Calculated properties

DFT-HSE06 gives vanadium digermanide (VGe2) in I4/mmm, tetragonal a DOS near EF (about ±0.2 eV) of 0.324 states/eV per atom and a Fermi velocity averaged over the Fermi surface of 6.547 10⁵ m/s.

DFT-r2SCAN gives BaTaP2 in R-3m, rhombohedral a DOS near EF (about ±0.2 eV) of 0.548 states/eV per atom, a Fermi velocity averaged over the Fermi surface of 4.360 10⁵ m/s, a VRH shear modulus G of 54.64 GPa, a Young's modulus E in the Hill approximation of 136.4 GPa, an elastic constant C11 of 149.0 GPa and an elastic constant C12 of 43.56 GPa.